Task: estimate the RPBE on rescaled r2SCAN geometries result for the substitutional Ti-S pair (both on Mo sites) in Mo in Im-3m, #229 (108-site cell, d = 2.47 Å (sites 2.73 Å apart), no host neighbours in common) (remark: the same calculation in r2SCAN missed its lab check on indium's pairs in Cu and Ag).
Answer: binding energy (positive for attraction) -0.047 eV

Task: estimate the r2SCAN+rVV10 result for the band of the O-C stretch of CH3 bonded to O (one mode per cell) at the reacting site after the step O-H* + SiMe3(OMe) → O-SiMe2(OMe)* + CH4 on α-cristobalite SiO2(101) with a single-silanol density of 4.9 nm⁻² (1.6 nm² surface cell) (remark: such values missed their lab check in r2SCAN+rVV10; the product may have lower forms).
Answer: harmonic frequency ω 1060 cm-1

Task: estimate the rev-vdW-DF2 result for adsorbed NH on the (100) surface of iridium (supercell area of 1.19 nm²) (remark: the surface itself rearranges; lies above a mixture of thinner and denser layers in rev-vdW-DF2).
Answer: ΔE_f per adsorbate at 9.2 nm^-2 vs. NH3(g) and H2(g), mean 0.16 eV

Task: estimate the PBEsol ΔSCF on r2SCAN+rVV10 geometries result for a C atom (in a molecule with no bond to the surface; bonded to 3 H and C; one of 3 alike) of intact adsorbed NEt3 on pristine Cu(111) (adsorbed at an areal density of 1.14/nm²) (remark: its lab check passed, but had no case like this; the hole is probably overscreened in this small cell; a charge-transfer final state, so the main line may lie higher).
Answer: BE(C 1s) relative to the Fermi edge with single-line experimental calibration 284.87 eV

Q: What does rev-vdW-DF2 give for CH3 at Si-terminated WSi2(112) (tetragonal polymorph) precovered by 9.6 CO per nm² (supercell area of 1.24 nm²) (remark: the surface itself rearranges; the layer rearranges into a lower form than its reference; the layer has a lower arrangement that the search missed; the search may have missed a lower arrangement of the layer; may include a further rebuilding of the surface; the layer is metastable)?
A: The nearest-neighbour C_ads–Si_surf distance is 1.89 Å and the carbon–hydrogen bond length in the adsorbate is 1.10 Å.

Task: estimate the rev-vdW-DF2//r2SCAN+rVV10 result for the reaction Hf(dmae)2* + Cl* + Hdmae(g) → Hf(dmae)3* + HCl(g) (dmae = 2-dimethylaminoethoxide) at a top Hf atom (originally bonded to 4 O and 3 Cl) on chlorinated monoclinic HfO2(-111), with 9.2 Cl per nm² (1.31 nm² cell) (remark: not checked against measurements; includes the strain of a crowded layer; may include a rearrangement of the surface).
Answer: reaction energy for uptake of the ligand -0.01 eV

Q: What does HSE06 (relaxed in HSE06) give for hydrogen interstitial defect in a-Sn-Zn-O, Sn/Zn = 1/2 (sample #1 (154 atoms), Fermi level at the CBM, relative to ½H2) (remark: a learned potential made the glass; the activation energy is too high, to judge by measurements on In-Ga-Zn oxides)?
A: The sum of the lowest formation energy and the long-range migration barrier, charge +1 is 0.14 eV.

Task: estimate the r2SCAN + harmonic transition-state theory result for migration of the phosphorus interstitial in TaN in P-62m, #189 (P on the N site with that atom kicked out in the ground state, along the fastest diffusion direction, [001], at 1 bar P2, assuming a dilute solution and no compound formation) (remark: not checked against measurements; the small cell strains the interstitial, raising its energy; the small cell strains the saddle, raising its energy; one saddle of the network is mostly a move of host atoms, with an assumed prefactor; a lower path may have been missed).
Answer: log10 permeability in atoms/(m·s) at 100 °C -100.0, log10 permeability in atoms/(m·s) at 400 °C -48.0 and log10 permeability in atoms/(m·s) at 800 °C -23.8

Task: estimate the ωB97M-V/SMD//B3LYP-D4 with no outer waters result for aqueous [Ca(C10H12N2O8)(H2O)2]²⁻ (dodecahedral, singlet, ligand bound by 2 amine N and 4 carboxyl O; ligand, in any protonation state: ethylenediaminetetraacetate).
Answer: Ca IAO atomic charge 1.72 e, intrinsic atomic orbital charge on the ethylenediaminetetraacetate ligand -3.74 e, average intrinsic atomic orbital (IAO) charge per coordinated water molecule 0.01 e and partial charge on the most positive H atom from intrinsic atomic orbital analysis 0.421 e

Task: estimate the DFT-r2SCAN result for an O atom (bonded to 1 Ga and 3 Zn; to 1 Ga and 2 Zn without the defect; 3.37 Å from the defect) at an O vacancy with one H 3.9 Å away (charge -1; as H on metal; the missing O was bonded to 1 Ga and 3 Zn; the metals nearest to the vacant site are Ga at 1.6 Å, Zn at 1.6 Å, Ga at 2.0 Å, Ga at 3.2 Å and Ga at 3.3 Å) in non-crystalline In–Ga–Zn oxide with [In]:[Ga]:[Zn] = 1:3:2 (remark: not checked against measurements; a learned potential made the glass; it may ionize in a larger cell; metals trap two of the electrons, and in HSE06 such forms are almost never as stable as charge +1; without the cell's charged background, about 0.2 eV higher per unit of positive charge; with the core hole its sign may differ).
Answer: initial-state oxygen 1s core-electron binding energy minus its mean value in the film without defects -0.22 eV and initial-state O 1s core-level binding energy shift relative to the same atom in the defect-free structure 0.06 eV

Q: What does r2SCAN molecular dynamics give for the recoil ejection of H from the surface of H/Si(110) (initially one H atop each surface Si) with 1.6 × 10¹⁴ cm⁻² of added HF (H coordinated to 1 Si of the surface and sitting 0.71 Å below the top atom, one run after a 4.434 eV kick straight out along the normal, lateral cell area 1.25 nm², 0 K)?
A: The magnetisation integrated within the H's atomic spheres at t = 1.88 fs is 0.00 Bohr magnetons, the magnetisation integrated within the H's atomic spheres at t = 3.95 fs is 0.00 Bohr magnetons, the magnetisation integrated within the H's atomic spheres at t = 6.54 fs is 0.00 Bohr magnetons, the magnetisation integrated within the H's atomic spheres at t = 10.15 fs is 0.31 Bohr magnetons, the magnetisation integrated within the H's atomic spheres at t = 14.98 fs is 0.35 Bohr magnetons and the magnetisation integrated within the H's atomic spheres at t = 22.2 fs is 0.37 Bohr magnetons.

Q: What does DFT-r2SCAN give for an In atom (bonded to 6 O; to 5 O without the defect; 2.82 Å from the defect) at interstitial H (charge +1; as a hydroxyl; nearest metals In at 2.6 Å, In at 2.6 Å, In at 2.6 Å, In at 2.7 Å and In at 2.8 Å) in amorphous In2O3 (remark: such values missed their lab check, which had only other elements; a learned potential made the glass)?
A: The quadrupole coupling constant C_Q of ¹¹⁵In is 203 MHz and the EFG tensor asymmetry is 0.76.

Q: What does DFT-r2SCAN give for an O atom (bonded to 3 In and 1 Zn; 2.61 Å from the defect) at an O vacancy holding one H (charge +1; as H on metal; the missing O was bonded to 3 In; nearest metals In at 2.1 Å, In at 2.3 Å, In at 2.5 Å, In at 3.1 Å and In at 3.2 Å) in amorphous In-Ga-Zn oxide (In:Ga:Zn = 4:1:1) (remark: not checked against measurements; a learned potential made the glass; without the cell's charged background, about 0.2 eV higher per unit of positive charge; with the core hole its sign may differ)?
A: The initial-state oxygen 1s core-electron binding energy minus its mean value in the film without defects is 0.38 eV and the initial-state O 1s core-level binding energy shift relative to the same atom in the defect-free structure is 0.16 eV.

Q: What does DFT-r2SCAN give for an N vacancy near the Si3N4/GaN interface, polar faces of GaN (depth 2.2 Å in a-Si3N4 from interface 2 with the N face (000-1) of GaN, site with 3 Si neighbours) (remark: one site in one model; one charge is only metastable; not converged with the cell's size; the same calculation in HSE06 missed its lab check)?
A: The E_t − E_v (+1/0), GaN is 2.78 eV.

Q: What does r2SCAN with half a core hole give for an O atom (of a hydroxyl; neighbours Zn at 1.96 Å (which has 4 O), Zn at 1.96 Å (4 O), Zn at 2.19 Å (5 O); H at 0.978 Å; 0.98 Å from the defect) at interstitial H (charge +1; as a hydroxyl; nearest metals Zn at 2.4 Å, Zn at 2.5 Å, Zn at 2.5 Å, In at 2.6 Å and In at 3.0 Å) in non-crystalline In–Ga–Zn oxide with [In]:[Ga]:[Zn] = 2:1:2 (remark: such values missed their lab check; a learned potential made the glass; includes a lasting rearrangement of the glass)?
A: The change in oxygen K-edge X-ray absorption onset energy from that of the same atom without the defect is 2.67 eV and the O K-edge absorption centroid shift relative to the same atom without the defect is 1.55 eV.

Q: What does RPBE//rev-vdW-DF2 give for SiH3 adsorbed on the Si-terminated Mo3Si(110) surface pre-covered by 6.7 I nm⁻² (supercell area of 1.35 nm²) (remark: the same calculation in rev-vdW-DF2 missed its lab check on clean surfaces)?
A: The E_form using SiH4 gas and H2 gas as references is 0.99 eV and the change in adsorption energy relative to the clean surface (positive = weaker binding) is 1.66 eV.

Q: What does ωB97X-D3(BJ) give for the pre-reaction complex of the gas-phase protolysis Ta(OH)2Cl3 + H2O → Ta(OH)3Cl2 + HCl (multiplicity: singlet)?
A: The d(H–Cl) for the bond formed by the reaction is 2.67 Å and the MBO of the H–Cl bond that forms in the reaction is 0.00.

Task: estimate the DFT-HSE06 result for missing O atom near the interface of a GeO2 film on Ge(111) (interface 1, depth 1.4 Å into a-GeO2, 2 germanium neighbors) (remark: one site in one model; one charge is only metastable; this method missed its lab check).
Answer: ε(+2/0) − E_VBM, Ge -0.83 eV, distance of the (+2/0) trap level below E_C of Ge 1.49 eV, trap energy E_T − E_V for the +2/0 transition, with respect to the a-GeO2 valence band 2.51 eV and (+2/0) charge transition level below the CBM of amorphous GeO2 2.67 eV

Task: estimate the DFT-r2SCAN result for an H atom (of a hydroxyl; nearest O at 1.023 and 1.54 Å; its O has In at 2.24 Å (which has 5 O), In at 2.25 Å (6 O), In at 2.26 Å (5 O)) at an O vacancy holding two H (charge +2; as one H on metal and a hydroxyl; the missing O was bonded to 2 In and 2 Zn; nearest metals In at 1.9 Å, Zn at 2.1 Å, Zn at 2.2 Å, In at 2.6 Å and Zn at 3.7 Å) in non-crystalline In–Ga–Zn oxide with [In]:[Ga]:[Zn] = 5:1:3 (remark: such values missed their lab check, which had only other elements; a learned potential made the glass).
Answer: C_Q (e²qQ/h) of ²H 0.144 MHz and EFG tensor asymmetry 0.03

Task: estimate the DD-PBE0 on HSE06 geometries result for the Cl_C-Ti_Si complex in 4H-SiC in P63mc, #186 (4H polytype, q = +1, S = 1, C(k)–Si(k) pair, ≈Cs point group) (remark: the ground state is unsure).
Answer: N↑ − N↓ summed over all C atoms 0.37 electrons, N↑ − N↓ summed over all Cl atoms 0.05 electrons, N↑ − N↓ summed over all Si atoms 0.85 electrons and N↑ − N↓ summed over all Ti atoms 0.72 electrons

Q: What does DFT-r2SCAN give for Al at the coincidence interface of Rh(111) with Ti(0001) (substituting on the most compressed Rh site, one solute atom per 1.00 nm², matched at 16:13 surface cells, rotated by 13.9°, Ti strained by 1.6% and 1.6%) (remark: not checked against measurements; an idealized interface, with no sites tried inside the Ti)?
A: The segregation energy relative to a substitutional site in bulk Rh (negative = favorable segregation) is 0.11 eV.

Q: What does DFT-HSE06 give for the Be_Al-Mg_Al complex in w-AlN (charge 0, spin 1, about C1 symmetry, nucleus: Mg with 4 N at 1.99 to 2.21 Å, part of the defect, 3.8 Å from the atom with the most spin) (remark: the isotropic part lacks core polarization)?
A: The ²⁵Mg HFC principal component A_ii (smallest in magnitude) is -0.10 MHz, the ²⁵Mg HFC principal component A_ii (middle in magnitude) is 3.25 MHz and the magnesium-25 hyperfine interaction along the principal axis of strongest coupling is 3.34 MHz.

Task: estimate the DFT-r2SCAN result for an O atom (bonded to 3 In; to 4 In without the defect; 1.89 Å from the defect) at interstitial H (charge +1; as a hydroxyl; nearest metals In at 2.8 Å, In at 2.9 Å, In at 2.9 Å, In at 3.0 Å and In at 3.0 Å) in non-crystalline In–Ga–Zn oxide with [In]:[Ga]:[Zn] = 10:1:1 (remark: such values missed their lab check; a learned potential made the glass; includes a lasting rearrangement of the glass).
Answer: ¹⁷O quadrupolar coupling constant C_Q 4.45 MHz and EFG tensor asymmetry 0.62

Task: estimate the LAK on r2SCAN geometries result for an O atom (bonded to 3 In and 1 Ga; to 2 In and 1 Ga without the defect; 3.90 Å from the defect) at an O vacancy (charge +2; the missing O was bonded to 3 In and 1 Ga; nearest metals In at 1.9 Å, In at 2.2 Å, Ga at 2.4 Å, In at 2.6 Å and In at 3.3 Å) in amorphous In-Ga-O with In:Ga = 3:1 (remark: such values missed their lab check; a learned potential made the glass).
Answer: ¹⁷O quadrupolar coupling constant C_Q -2.71 MHz

Q: What does r2SCAN+rVV10 on rev-vdW-DF2 geometries give for an ordered monolayer of the amine C4H11N (R-NH2 → RNH2*, R = butyl) on unmodified ZrN (100) surface (3.82 molecules/nm², 2 per cell) (remark: this kind of calculation missed its lab check; such changes were mostly too negative)?
A: The ΔΦ is -1.12 eV.

Q: What does rev-vdW-DF2 give for an ordered monolayer of the silanetriol C11H24O3Si (O-H* + R-Si(OH)3 → O-Si(OH)2R* + H2O, R = undec-10-enyl) on β-Si3N4(0001) surface with 6.0 OH/nm² and 6.0 NH/nm² (2 molecules/nm², 1 per cell) (remark: this kind of calculation missed its lab check; such tilts were far too large; the silanes aren't cross-linked)?
A: The tail tilt angle θ from the surface normal is 69 deg.

Task: estimate the result of a mean-field microkinetic model on r2SCAN+rVV10//rev-vdW-DF2 (worse than guessing on published processes) for thermal ALD of Ru on Ru(0001) from Ru(CO)5, then N2O (doses: 10 Pa for 2 s then 100 Pa for 10 s, with 5 s purges) (remark: this model missed its lab check; the model has no sink for the precursor's carbon, so any that stays limits growth; near this end, growth that counts as self-limited may still rise with the dose).
Answer: ALD window lower temperature limit, 50–400 °C scan 125 °C

Task: estimate the r2SCAN with HSE06 band edges result for the Ru_Si defect in ZrSiO4 in I41/amd, #141 (remark: less sure for a partly filled d or f shell; a charge may not be stable; the host's gap may be too narrow).
Answer: (-/2-) level relative to the valence band maximum 5.09 eV, (-/2-) level's depth below the conduction band minimum 1.36 eV, (2-/3-) level relative to the valence band maximum 5.11 eV and (2-/3-) level's depth below the conduction band minimum 1.33 eV

Q: What does DFT-r2SCAN give for the In_Ga-V_Ga complex in wurtzite GaN (in the q = -3 charge state) (remark: such values missed their lab check, which had only other elements)?
A: The initial-state Ga 2p BE shift vs. the perfect crystal (avg. of 4 atoms, 2.8 Å from defect center) is -1.44 eV, the initial-state Ga 2p BE shift vs. the perfect crystal (avg. of 2 atoms, 3.5 Å from defect center) is -1.38 eV, the Ga 2p XPS binding energy shift from the pristine host (initial-state approximation, one atom 3.9 Å away from the defect center) is -1.38 eV, the Ga 2p XPS binding energy shift from the pristine host (initial-state approximation, one atom 4.1 Å away from the defect center) is -1.34 eV and the initial-state Ga 2p BE shift vs. the perfect crystal (avg. of 2 atoms, 4.5 Å from defect center) is -1.35 eV.

Q: What does ωB97M-V/C-PCM//B3LYP-D4 give for the Si(OSiH3)3-H + H2SO5 reaction in water oxidizing the Si-H bond (cluster model of silicon's native oxide) (+3 explicit H2O, [preassociated etchant] = 1 M, stepwise oxidation) (remark: this method missed its lab check)?
A: The ΔG_RC relative to isolated reactants (T = 25 °C) is 40.9 kJ mol⁻¹, the Gibbs free energy of the intermediate (adduct) relative to the separated reactants at 25 °C is 89.6 kJ mol⁻¹, the second-transition-state Gibbs free energy relative to the reactant asymptote, H-O forms, Si-H breaks, O-O breaks and 2 H transfers, 25 °C is 135.1 kJ mol⁻¹ and the G(product complex) − G(separated reactants) at 25 °C is -434.4 kJ mol⁻¹.

Task: estimate the r2SCAN+rVV10 result for an O atom (bonded to C; one of 2 alike) of intact adsorbed CoCp(CO)2 on bare NiSi(010), in the setting Pnma, whose b is the shortest axis (coverage 0.89 per nm²) (remark: the thin slab distorts; the surface is metastable, as it has a lower form; partly dissociated, with a bond stretched by over 18%).
Answer: height along the surface normal, measured from the adsorbate-free slab's topmost heavy atom 3.0 Å

Task: estimate the DFT (LDA) result for cation-anion co-doped bulk Al0.75Sc0.25N in the graphite-like hexagonal phase (sheets held planar, Be replacing 2.08% of cations and O replacing 2.08% of anions) (σ = 0, single SQS configuration, Al35Sc12BeN47O) (remark: the same calculation in HSE06 missed its lab check).
Answer: calculated energy gap (counting any defect levels) 1.8 eV